DFT results

Calculations on Hf$_{2}$CuAs$_{3}$ in No. 115 with r²SCAN yield an absorption of a small sphere in water (400 to 700 nm) of 16 μm²/μm³ and an absorption of a small sphere in water (700 to 1350 nm) of 5.7 μm²/μm³.